Calculations on the reaction O-H* + HfCp2Cl2 → O-Hf(C5H5)2Cl* + HCl (HfCp2Cl2 = dichlorobis(cyclopentadienyl)hafnium) on disordered RuO2 layer on Ru(0001), with 3.8 OH per nm² (a model of ruthenium's native oxide) (1.57 nm² cell) with RPBE//r2SCAN+rVV10 (remark: r2SCAN+rVV10 missed its lab check on barriers; a lower path may exist; its electronic state is in doubt; one patch of a glass that a learned potential made) yield a transition-state level, with the zero of energy at the separated reactants of 1.47 eV. With transition-state theory on optB88-vdW//r2SCAN+rVV10, we obtain for pentakis(dimethylamido)tantalum adsorbed on a full inhibitor layer of acetic acid (bound by AcOH → C2H3O2* + ½ H2; 5.2 per nm²), less one molecule per cell, on bare cubic TaN(100), distorted (1.54 nm² supercell) (remark: not checked against measurements; its electronic state is in doubt; the ideal slab's distortion is peculiar to this cell; with estimated vibrations) an activation energy for molecular desorption from the Arrhenius equation at 250 °C of 1.25 eV, a log10 of the rate constant for non-dissociative desorption in s⁻¹ at 150 °C of 4.7, a log10 of the rate constant for non-dissociative desorption in s⁻¹ at 250 °C of 7.6 and a log10 of the rate constant for non-dissociative desorption in s⁻¹ at 350 °C of 9.5. Calculations on the reaction Mo(C6H6)2 → C12H11Mo* + H* (by C-H scission) on wurtzite CoO(0001) with 5.7 bridging OH per nm² (a model of native cobalt oxide) (A = 1.40 nm², P = 10 Pa) with transition-state theory on rev-vdW-DF2//r2SCAN+rVV10 (remark: this method missed its lab check on sticking probabilities; a lower path may exist; this method nearly closes the oxide's gap; with estimated vibrations) yield a decadic logarithm of the rate coefficient in s⁻¹ for reaction out of the adsorbed state at 250 °C of -1.5. With transition-state theory on optB88-vdW//r2SCAN+rVV10, we obtain for the reaction [C6H4FN]H* + Ru(EtCp)2 → [C6H4FN]Ru(EtCp)* + EtCpH (Ru(EtCp)2 = bis(ethylcyclopentadienyl)ruthenium) at a full inhibitor layer of FC6H4NH2 (bound by FC6H4NH2 → C6H5NF* + ½ H2; 2.5 per nm²), less one molecule per cell, on clean Ru(0001) (A = 1.57 nm², P = 10 Pa) (remark: not checked against measurements; with estimated vibrations) a lg(r_net / s⁻¹) per site, competing pathways excluded, T = 150 °C of -16.4, a lg(r_net / s⁻¹) per site, competing pathways excluded, T = 250 °C of -13.6 and a lg(r_net / s⁻¹) per site, competing pathways excluded, T = 350 °C of -11.6. With transition-state theory on r2SCAN+rVV10, we obtain for the reaction O-H* + Y(MeCp)3 → O-Y(MeCp)2* + MeCpH (Y(MeCp)3 = tris(methylcyclopentadienyl)yttrium) on a-HfO2 slab with 6.7 surface OH per nm² (A = 1.19 nm², P = 10 Pa) (remark: this method missed its lab check on sticking probabilities; a lower path may exist; one patch of a glass that a learned potential made) a decadic logarithm of the reverse reaction rate constant, k in s⁻¹, at 250 °C of 10.3 and a log10 of the reaction probability per surface collision at 250 °C of 0.0. With transition-state theory on rev-vdW-DF2//r2SCAN+rVV10, we obtain for the reaction O-H* + Si(nBu)(OH)3 → O-Si(nBu)(OH)2* + H2O (Si(nBu)(OH)3 = butyltrihydroxysilane) on SiOCH, modeled as methylated amorphous SiO2 with 2.8 Si-CH3 and 1.4 OH per nm² (A = 1.45 nm², P = 10 Pa) (remark: this method missed its lab check on sticking probabilities; one patch of a glass that a learned potential made; the slab may have a lower form) a lg(r_net / s⁻¹) per site, competing pathways excluded, T = 150 °C of -8.3, a lg(r_net / s⁻¹) per site, competing pathways excluded, T = 250 °C of -7.5, a lg(r_net / s⁻¹) per site, competing pathways excluded, T = 350 °C of -6.9 and a lg(r_net / s⁻¹) per site, competing pathways excluded, T = 450 °C of -6.5. Calculations on the reaction [C4H9S]* + HfCl4 → Cl* + [C4H9S]HfCl3 at a full inhibitor layer of butanethiol (bound by BuSH → C4H9S* + ½ H2; 5.0 per nm²) on O-precovered Mo(110) (θ = 0.5 ML, threefold hollows, 2×1 structure) (A = 1.82 nm², P = 10 Pa) with transition-state theory on rev-vdW-DF2//r2SCAN+rVV10 (remark: not checked against measurements; from a constrained structure, not a true saddle; the products lie above the transition state; the top may be a constrained point on the way into the layer; with estimated vibrations) yield a lg(r_net / s⁻¹) per site, competing pathways excluded, T = 150 °C of -13.6, a lg(r_net / s⁻¹) per site, competing pathways excluded, T = 250 °C of -11.0 and a lg(r_net / s⁻¹) per site, competing pathways excluded, T = 350 °C of -9.2. Calculations on MoCl5 adsorbed on a full inhibitor layer of phenylphosphonic acid (bound by PhPO3H2 + OH* → PC6H6O3* + H2O; 3.6 per nm²), less one molecule per cell, on amorphous Al2O3 with 7.2 OH per nm² (1.11 nm² cell, gas at 10 Pa) with transition-state theory on HSE06-D3(BJ)//r2SCAN+rVV10 (remark: not checked against measurements; one patch of a glass that a learned potential made; the reference layer relaxed to a lower form; the slab has a lower form; with estimated vibrations) yield a log10 of the fractional coverage of physisorbed or chemisorbed intact molecules in equilibrium with the gas at 400 °C, not counting reactions of -5.8. Calculations on MoO2Cl2 adsorbed on a full inhibitor layer of methanethiol (bound by MeSH → CH3S* + ½ H2; 6.2 per nm²) on clean TiN(100) surface (A = 1.78 nm², P = 10 Pa) with transition-state theory on optB88-vdW//r2SCAN+rVV10 (remark: not checked against measurements; it binds more strongly between the inhibitors; its electronic state is in doubt; rates may be too high at low temperature; with estimated vibrations) yield a log10 of the fractional coverage of physisorbed or chemisorbed intact molecules in equilibrium with the gas at 400 °C, not counting reactions of -8.8. Calculations on the reaction Mo(MeCp)(CO)2(NO) → O* + C8H7MoNO2* (Mo(MeCp)(CO)2(NO) = dicarbonyl(methylcyclopentadienyl)(nitrosyl)molybdenum) at a full inhibitor layer of butanethiol (bound by BuSH → C4H9S* + ½ H2; 6.1 per nm²) on bare W(110) (1.48 nm² cell, gas at 10 Pa) with transition-state theory on rev-vdW-DF2//r2SCAN+rVV10 (remark: not checked against measurements; a structure isn't fully relaxed; from a constrained structure, not a true saddle; the inhibitors move aside, over an unknown barrier; with estimated vibrations) yield an Arrhenius E_a of the reaction from the adsorbed state at 250 °C of 5.17 eV, a decadic logarithm of the rate coefficient in s⁻¹ for reaction out of the adsorbed state at 250 °C of -40.9 and a log10 of the reaction probability per surface collision at 250 °C of -56.2. With optB88-vdW//r2SCAN+rVV10, we obtain for the reaction O-H* + Ru(tmm)(CO)3 → O-Ru(CO)3(tmm·H)* (Ru(tmm)(CO)3 = tricarbonyl(trimethylenemethane)ruthenium) at a full inhibitor layer of ethanol (bound by EtOH + OH* → C2H5O* + H2O; 3.4 per nm²) on amorphous MoO3 with an OH density of 4.1 nm⁻², as a model of native Mo oxide (1.46 nm² supercell) (remark: not checked against measurements; from a constrained structure, not a true saddle; one patch of a glass that a learned potential made) a transition-state level, with the zero of energy at the separated reactants of -0.14 eV, a transition-state energy relative to the adsorbed state of 0.81 eV and an inhibitor-induced shift in transition-state energy (inhibited minus uninhibited surface, each at its best site) of -0.14 eV. Calculations on the reaction Ge-H* + RuO4 → Ge-(RuO4·H)* on Si0.5Ge0.5(100) with OH on each dimer's Si and H on its Ge, on alternate sides of the row (1.22 nm² supercell) with HSE06-D3(BJ)//r2SCAN+rVV10 (remark: not checked against measurements; one random arrangement of the alloy) yield an energy change from isolated reactants to adsorbed products, surface annealed of -4.00 eV.